Simulation summary

| Crystal | Space group | Method | Remark | Excess enthalpy over a mechanical mixture of P4/nmm LuGeS and P4/nmm LuSiS [meV per atom] |
|---|---|---|---|---|
| Lu2SiGeS2 | P-4m2, tetragonal | vdW-DF-cx | doubtful: it includes the strain energy of another functional's geometry | 5.162 |